Simulation summary

Within r2SCAN+D3(BJ), H3SBr [R3m, No. 160] (under uniaxial strain of +3% in the [1-100] direction) is found to have an energy difference ΔE with respect to the unstrained lattice of 0.979 meV atom⁻¹ and a uniaxial normal stress (compression negative) of 0.719 GPa.